First-principles data

Crystal, Case, Method, Remark, Trap level E_t(+2/0) referenced to E_V of orthorhombic HfO2 [eV]
O vacancy near the o-HfO2(100)/a-SiO2 interface, "d = 0.6 Å from interface 1 into a-SiO2, first shell 1 Hf / 1 Si", TASK, one site in one model; the same calculation in HSE06 missed its lab check, 3.13